## monoclinic BiSbSeTe2 [C2/m], (100) biaxial strain, ε = +1.5%
PET-MAD-S 1.6+D3(BJ) (machine-learned potential) results
atomic volume: 32.3 Å³ per atom